Computed values

According to r²SCAN, Na₂MnS₂ (Ibam, orthorhombic) (with the lattice vectors of Na₂CoS₂) has a Θ_D (elastic) of 304.5 K.
According to BEEF-vdW, RhCu₂Al₄ (Cmmm, orthorhombic) has a Θ_D (elastic) of 505.0 K.